Calculated properties

Crystal; Symmetry; Method; Bulk modulus [GPa]
Te₅O₄F₂₂; #88; r2SCAN; 8